DFT results

Crystal  Space group  Method  Mean density of states in a window of roughly ±0.4 eV centred on EF [states/eV per atom]
Pt2AgB  P21/m  HSE06 hybrid DFT  0.194